Computed values

| Crystal | Space group | Case | Theory | Remark | Result |
|---|---|---|---|---|---|
| reaction Ti(CH3)Cp2* → Ti(CH3)(Cp)* + (Cp)* on Si/Ti-terminated Ti5Si3(0001) | - | - | harmonic transition-state theory on RPBE//rev-vdW-DF2 | the program warned about an electronic state; an earlier saddle may be higher | common logarithm of the rate constant of the back reaction in s⁻¹ per site, at 300 °C and unit coverages 5.0 |
| In–N bond cleavage in In(OH)F(H2O)-NHIn(OH)2(H2O) (a cluster model of InN) by HCl in aqueous solution | - | route starting with metal binding of the new group, in 1 M pre-associated etchant with 3 extra explicit solvent waters | LC-ωPBE-D3(BJ)/SMD//B3LYP-D4 | this method missed its lab check; the vibrations don't confirm a saddle; includes the metal's uptake of water; the metal may hold too few waters; forms with a further bridge, which can be much lower, were left out | first transition-state free energy referenced to the reactants at infinite separation (indium–chlorine bond formation, 25 °C) -59.5 kJ/mol |
| wurtzite AlN | P63mc | B on Al's site next to Li on Al's site, charge -2, C1 symmetry, local vibrational mode: the only one, mainly a stretch of N-B | DFT (r2SCAN) | may lie within the host's longitudinal optical band | fractional contribution of the defect's boron atom to the kinetic energy of the mode 0.36; fractional contribution to the kinetic energy of the mode from one nitrogen atom located 1.54 Å from the defect boron 0.28; fractional contribution to the kinetic energy of the mode from one nitrogen atom located 1.73 Å from the defect boron 0.03; fractional contribution to the kinetic energy of the mode from one nitrogen atom located 1.70 Å from the defect boron 0.03; fractional contribution to the kinetic energy of the mode from one nitrogen atom located 1.74 Å from the defect boron 0.02; vibration angle of the defect's B atom with respect to the c-axis 67 ° |
| the reaction Cu(dmap)2* → Cu(CH3N(CH3)CH2C(CH3)O)(dmap)* + H* on Al/Cu-terminated θ-CuAl2(101) | - | dmap: 1-dimethylamino-2-propoxide | harmonic transition-state theory on rev-vdW-DF2 | this method missed its lab check on barriers; a bond is so stretched that an adsorbate may be little more than its pieces; the barrier may be far too high, as the path may not begin at the reactant's lowest pose; it probably has a faster way to split | log₁₀ of the forward rate constant kf (s⁻¹) at 200 °C -1.5; log₁₀ of the forward rate constant kf (s⁻¹) at 300 °C 1.1; log₁₀ of the forward rate constant kf (s⁻¹) at 400 °C 3.0; common logarithm of the rate constant of the back reaction in s⁻¹ per site, at 300 °C and unit coverages 6.9 |
| a Ga vacancy near the interface of SiO2 on the polar faces of GaN | - | 3.9 Å into the GaN from interface 2, the N face, (000-1), of GaN against SiO2, at a site bonded to 4 N, Fermi level at the VBM of GaN, against α-Ga | HISS | one site in one model; the defect moves or rebonds away from this site; a hybrid's energy for a metal is a doubtful reference; not checked against measurements | formation energy, charge state +1 7.44 eV |
| reaction Ni(Cp)* + O* → Ni(cyclo[CCHCHCHCH])* + OH* on Ni(111) | - | - | harmonic transition-state theory on RPBE//rev-vdW-DF2 | an adsorbate's ring lies on the surface, and has nearly left its metal | common logarithm of the rate constant of the back reaction in s⁻¹ per site, at 300 °C and unit coverages 7.3 |
| wurtzite GaN | P63mc | Mn on Ga's site next to a vacancy of Ga, charge -2, spin 3/2, about Cs symmetry, nucleus: Ga with 4 N at 1.94 to 1.95 Å, 3.2 Å from the atom with the most spin, mean of 2 alike, the higher in isotropic coupling's size of 2 such | r2SCAN on HSE06 geometries | may be spin-contaminated; the isotropic part lacks core polarization; in a test radical the isotropic part was over 25% off the all-electron value | A_iso(⁶⁹Ga) 19.5 MHz; dipolar hyperfine coupling T(⁶⁹Ga) (A∥ = A_iso + 2T) 1.44 MHz |
| antiparallel bilayer of H-WTe2 on PtS2 sliding from AbC AcA to AbC BaB stacking | - | sites labeled bottom to top, uppercase for anions and lowercase for cations, strained to the same lattice parameter | rev-vdW-DF2 | not checked against measurements | lattice parameter 3.539 Å; change in the electrostatic potential jump, upper minus lower vacuum -200.8 mV; 2D switchable OOP polarization (half the absolute change in dipole moment per area) 0.889 pC/m |